| crystal | space group | system | theory | remark | result |
|---|---|---|---|---|---|
| AgBr3(10-10) | R-3m | thickness t = 12.1 Å | DFT-r2SCAN | - | ionization energy 6.45 eV |
| Pb2CdSe2Te | P-3m1 | neutral Cd-on-Pb antisite, 24-atom cell | DFT-HSE06 | - | theoretical maximum gap around the Fermi energy 0.784 eV; theoretical electronic gap between occupied and empty levels 0.784 eV |
| Fe2Pd9Bi | P4/mmm | Ag_Pd defect (site 4 of 4), 1 in every 18 substituted | DFT-r2SCAN | - | N(E) within ~0.4 eV of EF 0.632 states/eV per atom; degree of spin polarisation around EF -44.18 %; M_tot per cell 18.1 μB; largest atomic spin magnetic moment 3.648 μB |
| indium bismuthide(101) | P4/nmm | thickness t = 10.4 Å | DFT-HSE06 | doubtful: it includes the strain energy of another functional's geometry | surface energy 0.32 J m-2 |
| Hf4AuZnC2 | P-6m2 | - | PET-OMAD-S (machine-learned potential) | - | formation enthalpy -0.69 eV atom⁻¹ |
| ordered HgSe0.75S0.25 | Pm | - | HSE06+D3(BJ) | doubtful: it includes the strain energy of another functional's geometry | formation enthalpy -0.23 eV atom⁻¹ |
| In4Te2SeS | R3m | P substituting for Te (site 2 of 2), 1 in 8 | HSE06+D3(BJ) | doubtful: it includes the strain energy of another functional's geometry | substitution energy 1.50 eV |
| Ru2Ni3Al5 | Cmmm | - | DFT-r2SCAN | - | formation enthalpy -0.72 eV atom⁻¹ |
| InAl2NP2(100) | Imm2 | thickness t = 3.8 Å | DFT-PBEsol | - | ionization energy 5.86 eV |
| IrNi5Zn6(010) | Cmmm | thickness t = 12.2 Å | HSE12s | - | theoretical bandgap energy 0.00 eV |
| Mg3FeO4 | Pm-3m | - | DFT-r2SCAN | - | magnetic moment 0.50 μ_B/atom |
| MgHgZn2Se4 | I-42m | Bi substituting for Se, 1 in 16 | DFT-r2SCAN | - | a-axis length 5.812 Å; lattice constant c 12.13 Å; mean dopant–neighbour distance over the 4 closest atoms 2.737 Å; ΔV/V (per-atom volumes) 1.826 % |
| Ruddlesden–Popper Sr3Ti2O7 | - | H_O defect (site 2 of 3), 1 in every 14 substituted | DFT-HSE06 | doubtful | M_tot per cell 0.000 μB; largest atomic spin magnetic moment 0.000 μB |
| W2SiC | Pmm2 | - | PET-MAD-S 1.6 (machine-learned potential) | - | atomic volume 13.0 Å³ per atom |
| Ruddlesden-Popper SrGd2Al2O7 | - | neutral V_Gd defect, 48-atom supercell, referenced to the pure elements | SevenNet-l3i5+D3(BJ) (machine-learned potential) | - | energy of formation 11.92 eV |
| LiCaAs(001) | P4/nmm | thickness t = 13.7 Å | HISS | - | theoretical direct gap Eg,dir 1.689 eV |
| Cu2InAlO4 | C2/m | neutral V_In defect, 32 atoms/cell | B3LYP | - | theoretical maximum gap around the Fermi energy 1.550 eV; theoretical electronic gap between occupied and empty levels 0.000 eV; M_tot per cell 3 μB; largest atomic spin magnetic moment 0.413 μB |
| Mg2La3Ag | P4/mmm | Cu_Ag defect, 1 in every 4 substituted | PET-OMAD-S (machine-learned potential) | - | substitution energy 0.33 eV |
| TaV2Ga | P4/mmm | - | PBEsol+SOC | - | N(E) within ~0.4 eV of EF 0.863 states/eV per atom |
| KH | Fm-3m | neutral H interstitial, 32-atom cell | DFT (LDA) | - | theoretical maximum gap around the Fermi energy 2.369 eV; theoretical electronic gap between occupied and empty levels 0.350 eV |
| L12 titanium trialuminide | Pm-3m | - | DFT-PBEsol | - | N(E) within ~0.4 eV of EF 0.573 states/eV per atom |
| Cd5STe4 | Cm | P substituting for Te (site 2 of 4), 1 in 12 | r2SCAN+D4 | - | theoretical maximum gap around the Fermi energy 0.594 eV; theoretical electronic gap between occupied and empty levels 0.000 eV |
| SrScAgSSe2 | Cmcm | neutral Li_i defect, 36 atoms/cell | DFT-HSE06 | doubtful: a missing or small moment may come from starting with too little spin, or none | theoretical maximum gap around the Fermi energy 1.911 eV; theoretical electronic gap between occupied and empty levels 0.000 eV |
| VIrGa | - | thin (10-10)-oriented layer, ~12 Å thick, indexed on the ordered crystal's axes | DFT (LDA) | - | E_vac − EF 4.91 eV |
| Ti7Ni6 | R-3m | - | DFT-r2SCAN | - | N(E) within ~0.4 eV of EF 1.153 states/eV per atom |
| Ru3CoAl4 | - | thin (100)-oriented layer, film thickness ~8 Å, {110}-oriented with respect to the parent cubic axes, Cu in place of the outermost Al | DFT-r2SCAN | doubtful | E_vac − EF 4.75 eV |
| stannite copper cadmium tin selenide | - | Ti_Cu defect, 1 in every 10 substituted | r2SCAN+rVV10 | doubtful: the moment doesn't fit the electron count, so bands are partly filled on this k-mesh | M_tot per cell 1.75 μB; largest atomic spin magnetic moment 1.338 μB |
| NbMo6 | C2/m | - | PET-MAD-S 1.6 (machine-learned potential) | - | atomic volume 16.0 Å³ per atom |
| Ag2SO3 | P21/c | (001) surface, 4.7 Å film | DFT-r2SCAN | - | EA 3.34 eV |
| 1T-palladium ditelluride | - | Al_Pd defect, 1 in every 9 substituted | DFT-PBEsol | - | N(E) within ~0.4 eV of EF 0.446 states/eV per atom |
| Mg2Y3 | P4/mmm | neutral Y_Mg defect (site 1 of 2), 40 atoms/cell | DFT-r2SCAN | - | N(E) within ~0.4 eV of EF 1.190 states/eV per atom |
| InB4Sb5 | Cm | neutral V_Sb defect (next to 2 B), 30 atoms/cell | r2SCAN+SOC | - | N(E) within ~0.4 eV of EF 0.137 states/eV per atom |